Simulation summary

crystal, system, theory, remark, result
a-Ga-Zn-O (cation ratio Ga:Zn = 2:1), "Ga atom (with a share of the trapped electrons; neighbours O at 1.85, 1.86 and 1.86 Å; nearest metal Ga at 2.41 Å; 3.45 Å from the defect) at interstitial H (charge -1; as a hydroxyl; nearest metals Ga at 2.3 Å, Zn at 2.5 Å, Ga at 2.7 Å, Zn at 2.8 Å and Ga at 2.9 Å)", r2SCAN, "not checked against measurements; a learned potential made the glass; metals trap two of the electrons; without the cell's charged background, about 0.2 eV higher per unit of positive charge; with the core hole its sign may differ", Ga 1s XPS binding energy shift (initial-state approximation) referenced to the mean of all Ga sites in the defect-free film -0.46 eV; initial-state Ga 1s core-level binding energy shift relative to the same atom in the defect-free structure -0.45 eV
beta-Si3N4, "titanium–aluminum complex (Ti_Si–Al_Si), charge 0, spin 1/2, about C1 symmetry, nucleus: Si with 4 N at 1.72 to 1.77 Å, 1.77 Å from the atom with the most spin, the higher in isotropic coupling's size of 2 such", PBEsol on HSE06 geometries, the isotropic part lacks core polarization, ²⁹Si isotropic hyperfine coupling constant 15.8 MHz; axial component b of the ²⁹Si hyperfine tensor (A∥ = a + 2b) 0.20 MHz
"In-Ga-Zn oxide (amorphous, 2:1:3 metal atomic ratio)", "O atom (bonded to 1 Ga and 3 Zn; 2.79 Å from the defect) at interstitial H (charge +1; as a hydroxyl; nearest metals In at 2.4 Å, Zn at 2.4 Å, Zn at 2.5 Å, Zn at 2.6 Å and Zn at 2.7 Å)", HSE06 on r2SCAN geometries, "such values missed their lab check; a learned potential made the glass; the sign means little, as η is near 1", C_Q(¹⁷O) -3.02 MHz
"initially bare α-MoO3(010), after replacing 0.8 O per nm² by S", "reaction O(surface) + 1/2 S2(g) → S(surface) + 1/2 O2(g), 1.29 nm² cell", RPBE//r2SCAN+rVV10, not checked against measurements; the slab may be too thin, "integral reaction energy at this coverage, averaged from zero coverage 1.66 eV"
TiClI3 + HCl → TiCl2I2 + HI (gas-phase protonolysis), -, ωB97X-D3(BJ), -, molar activation entropy from infinitely separated reactants along the singlet reaction path at 1 bar and 298 K -131.7 J/(mol K); zero-point energy of the singlet transition state relative to the separated reactants -5.5 kJ mol⁻¹
atomic O coadsorbed with acetylacetonate on Ru(10-15) (acac preadsorbed at 1.8 per nm²), "1.69 nm² cell, acac: acetylacetonate", rev-vdW-DF2, this method missed its lab check on clean surfaces, formation energy relative to H2O(g) and H2(g) -1.04 eV
substitutional Pd impurity at a lattice site 4.6 Å beneath the (100) surface of Mo, -, r2SCAN+rVV10 on rescaled rev-vdW-DF2 geometries, the same calculation in rev-vdW-DF2 missed its lab check on pure metals, Pd_Mo defect formation energy with chemical potentials from solid Pd and solid Mo 0.90 eV
non-crystalline HfO2 layer over a non-crystalline InGaZn4O7 underlayer, Hf atom (bonded to 5 O at 1.99 to 2.16 Å; 2.4 Å from the defect's centre; 0.4 Å into the amorphous HfO2 from the interface) at an O vacancy (charge +2; 0.6 Å into the amorphous InGaZn4O7 from the interface) in a stack, PBEsol ΔSCF on HSE06 geometries, atoms' shifts narrowly missed their lab check; one small model of the interface; includes a wider rearrangement of the stack; the frozen core made Hf's shifts 21% too large in test molecules, "EB(Hf 4f, with defect) − EB(Hf 4f, same atom without defect) 0.37 eV; contribution of initial-state effects to the hafnium 4f XPS shift compared with the same atom without the defect 0.37 eV; Hf 4f chemical shift due to final-state effects, relative to the same atom in the defect-free system 0.00 eV"
a-In-Ga-O (cation ratio In:Ga = 1:5), "O atom (neighbours Ga at 1.82 Å (which has 5 O), Ga at 1.85 Å (5 O)), defect-free, quenched sample 5, 1 eV broadening, energy scale calibrated to ZnO's measured peak", r2SCAN with a full core hole, such values missed their lab check; a learned potential made the glass, "O K-edge absorption onset at a cross section of 0.25 Mb 532.03 eV; E_centroid (O K-edge XAS, 528–548 eV) 538.75 eV; E_peak (O K-edge XAS, peak 1 of 3) 534.3 eV; O K-edge photoabsorption peak location (no. 2 of 3) 539.0 eV; O K-edge absorption peak energy (3rd of 3 peaks) 545.2 eV"
zinc-blende AlAs, "aluminum antisite on the arsenic site, net spin 3 μB at charge +1 and 2 μB at charge 0", HISS, such values missed their lab check, emission linewidth at 0 K for hole capture by the 0 charge state 0.22 eV
gas-phase dissociative electron attachment e⁻ + YCl2(NHtBu) → YCl2 + NHtBu⁻, -, PBE0-D3(BJ)//ωB97X-D3(BJ), not checked against measurements, thermodynamic threshold energy at 0 K 3.38 eV
gaseous Mo(MeCp)(CO), name: carbonyl(methylcyclopentadienyl)molybdenum, G0W0@ωB97X-D3(BJ)//ωB97X-D3(BJ), not checked against measurements; a ground state's spin is unsure, "vertical ionization energy from occupied level 1 (counted from the HOMO, degenerate levels as one) 6.5 eV; vertical ionization energy from occupied level 2 (counted from the HOMO, degenerate levels as one) 6.6 eV; vertical ionization energy from occupied level 3 (counted from the HOMO, degenerate levels as one) 6.9 eV; vertical ionization energy from occupied level 4 (counted from the HOMO, degenerate levels as one) 7.1 eV; vertical ionization energy from occupied level 5 (counted from the HOMO, degenerate levels as one) 9.2 eV; vertical ionization energy from occupied level 6 (counted from the HOMO, degenerate levels as one) 9.6 eV"